First-principles data

1. EuCd2As2 (#164), (0001) slab, 7.3 Å thick: SevenNet-l3i5 (machine-learned potential) surface energy γ 0.39 J m-2